{"compound": "TiSi2", "space_group": "Fddd, #70", "system": "migration of the sulfur interstitial, energy minimum: S on Si site + displaced Si, axes: a ≤ b ≤ c, direction: [100], slowest", "method": "RPBE + harmonic transition-state theory on rescaled r2SCAN geometries and vibrations", "remark": "not checked against measurements; most of the impurity would be trapped at vacancies, so a measured diffusivity would be lower", "log10 of the diffusivity in m²/s (100 °C)": -21.6, "log10 of the diffusivity in m²/s (400 °C)": -15.0, "log10 of the diffusivity in m²/s (800 °C)": -11.9, "activation energy of diffusion (Arrhenius slope at 400 °C) [eV]": 1.10, "log10 of the diffusion prefactor D0 in m²/s (400 °C)": -6.8}
{"compound": "bcc Mo", "method": "PBEsol", "remark": "not checked against measurements", "squared Drude plasma energy [eV²]": 78.0}
{"compound": "gaseous NiCl2(OH2)⁺", "system": "doublet, cation of: aquadichloronickel", "method": "B2GP-PLYP-D3(BJ)//ωB97X-D3(BJ)", "electronic energy of the quartet relative to the doublet [eV]": 0.18}
{"compound": "zincblende GaAs", "system": "nitrogen–vacancy defect pair (N_As–V_As), charge 0, spin 1/2, about C1 symmetry, nucleus: As with 4 Ga at 2.44 to 2.56 Å, 2.56 Å from the atom with the most spin", "method": "r2SCAN on HSE06 geometries", "remark": "this charge is never the stable one; the sign means little, as η is near 1", "quadrupole coupling eQVzz/h of ⁷⁵As [MHz]": 28.2}
{"compound": "cubic BN", "system": "chromium on the boron site, +1 charge state with 2 unpaired e⁻", "method": "HSE06 (partly with r2SCAN force constants) + T-matrix", "remark": "not checked against measurements; the defect's scattering is probably a little low; a weak resonance can come from the cell's size; leaves out scattering by the defect's spin or reorientation; from a small supercell, whose images affect the defect strongly", "resonant phonon-scattering frequency [THz]": 7.0}
{"compound": "zincblende Si0.5Ge0.5", "space_group": "F-43m, #216", "system": "technetium on the silicon site, atomically ordered alloy, net magnetization 2 μB/cell (q = +1), 1 μB/cell (q = 0)", "method": "DD-r2SCAN", "remark": "such barriers missed their lab check, and real ones can be far lower", "classical capture barrier from the configuration-coordinate curves (electron capture at charge +1) [eV]": 2.44, "classical capture barrier from the configuration-coordinate curves (hole capture at charge 0) [eV]": 0.00, "Marcus capture barrier (hole capture at charge 0) [eV]": 0.00}
{"compound": "bixbyite In2O3", "space_group": "Ia-3", "system": "C on O's site next to W on In's site, charge +3, C1 symmetry, local vibrational mode: the 2nd highest of 2 found about its light atoms", "method": "r²SCAN", "share of the mode's kinetic energy (on the defect's C)": 0.45, "share of the mode's kinetic energy (on an O 1.52 Å from the defect's C)": 0.44, "angle of the motion from a ⟨111⟩ direction (for the defect's C) [degrees]": 16}
{"compound": "gaseous La(SiH3)3", "system": "name: tris(silyl)lanthanum", "method": "binary-encounter-Bethe (BEB) theory on Hartree-Fock orbitals with an ωB97M-V threshold", "remark": "not checked against measurements; Hartree-Fock's electronic state may differ from DFT's", "total electron-impact ionization cross section at 10 eV [Å²]": 1.17, "total electron-impact ionization cross section at 12 eV [Å²]": 2.85, "total electron-impact ionization cross section at 15 eV [Å²]": 6.38, "total electron-impact ionization cross section at 20 eV [Å²]": 11.4, "total electron-impact ionization cross section at 30 eV [Å²]": 17.2, "total electron-impact ionization cross section at 50 eV [Å²]": 20.3}
{"compound": "amorphous InGaZnO4 with a low mass density of 4.75 g cm⁻³", "system": "Ga atom (bonded to 4 O; 3.48 Å from the defect) at an O vacancy holding one H (charge -1; as H on metal; the missing O was bonded to 1 In, 1 Ga and 2 Zn; nearest metals Zn at 1.7 Å, Ga at 2.0 Å, Zn at 2.3 Å, In at 2.5 Å and Zn at 3.2 Å)", "method": "r²SCAN", "remark": "not checked against measurements; a learned potential made the glass; it may ionize in a larger cell; metals trap two of the electrons, and in HSE06 such forms are almost never as stable as charge +1; without the cell's charged background, about 0.2 eV higher per unit of positive charge; with the core hole its sign may differ", "initial-state Ga 1s binding-energy shift (relative to its element's mean in the defect-free film) [eV]": -0.22, "initial-state Ga 1s binding-energy shift (relative to the same atom without the defect) [eV]": -0.10}
{"compound": "Al3Sc", "space_group": "Pm-3m, #221", "system": "freestanding 3.03-nm-thick (110)-oriented thin film, 21 atomic layers thick, Al-terminated top and bottom, current in the [1-10] direction at 300 K", "method": "RPBE on rescaled r2SCAN geometries", "remark": "not checked against measurements", "ballistic conductance per width (Fermi level shifted by -0.2 eV) [G₀/nm]": 16.8, "ballistic conductance per width (Fermi level shifted by -0.1 eV) [G₀/nm]": 17.7, "ballistic conductance per width (Fermi level shifted by +0.1 eV) [G₀/nm]": 17.9, "ballistic conductance per width (Fermi level shifted by +0.2 eV) [G₀/nm]": 16.1}
{"compound": "gas-phase reaction Co(C5Me5)2 → Co(C5Me5) + C5Me5", "method": "a collision-limit estimate on ωB97M(2)//PBE0-D3(BJ)", "remark": "not checked against measurements; far from the other functionals; a ground state's spin is unsure", "log10 of an upper bound on the high-pressure rate constant in s⁻¹ (200 °C)": -33.8, "log10 of an upper bound on the high-pressure rate constant in s⁻¹ (300 °C)": -24.2, "log10 of an upper bound on the high-pressure rate constant in s⁻¹ (400 °C)": -17.5}
{"compound": "amorphous SiO2 with 4.1 OH per nm²", "system": "reaction O-H* + HfCp(NMe2)3 → O-Hf(C5H5)(NMe2)2* + HNMe2 (HfCp(NMe2)3 = (cyclopentadienyl)tris(dimethylamido)hafnium) at a full inhibitor layer of pivalic acid (bound by tBuCOOH + OH* → C5H9O2* + H2O; 2.8 per nm²), 1.45 nm² cell, gas at 10 Pa", "method": "transition-state theory on ωB97M-V//r2SCAN+rVV10", "remark": "not checked against measurements; a spectator ligand has slipped on or left its metal; one patch of a glass that a learned potential made; the slab has a lower form; with estimated vibrations", "log10 of the net rate per site in s⁻¹, ignoring competing reactions (150 °C)": -11.2, "log10 of the net rate per site in s⁻¹, ignoring competing reactions (250 °C)": -10.2, "log10 of the net rate per site in s⁻¹, ignoring competing reactions (350 °C)": -9.5}
{"compound": "indium zinc oxide (amorphous, 1 In per 3 Zn)", "system": "In atom (bonded to 6 O; 3.74 Å from the defect) at interstitial H (charge -1; as H on metal; nearest metals Zn at 1.6 Å, Zn at 1.7 Å, In at 2.7 Å, Zn at 2.7 Å and In at 2.8 Å)", "method": "LAK on r2SCAN geometries", "remark": "such values missed their lab check, which had only other elements; a learned potential made the glass; usually not the lowest form at this charge; the sign means little, as η is near 1", "quadrupole coupling C_Q of ¹¹⁵In [MHz]": 189}
{"compound": "Cu atom dissolved interstitially in amorphous Ni55W45", "system": "initial guess: largest voids, structure relaxed, mean across sites", "method": "PBEsol on r2SCAN geometries", "remark": "the same calculation in r2SCAN missed its lab check; a learned potential made the glass; single hops understate the barrier to diffusion", "barrier of the easiest single hop [eV]": 1.82}
{"compound": "SiH2Cl2 adsorbate on a clean MgO(100) substrate", "system": "non-dissociative adsorption, θ = 0.71 nm⁻²", "method": "r2SCAN+rVV10", "remark": "not checked against measurements; a bond of the surface opens", "adsorption energy (negative if bound) [eV]": -1.45}
{"compound": "wurtzite AlN co-doped with Be on 2.08% of cation sites and O on 2.08% of anion sites", "system": "zero external stress, single Al47BeN47O SQS cell, lowest-lying free (unconstrained) switching path found, 48-f.u. cell", "method": "r²SCAN", "remark": "not checked against measurements", "switching barrier [meV per formula unit]": 87.6}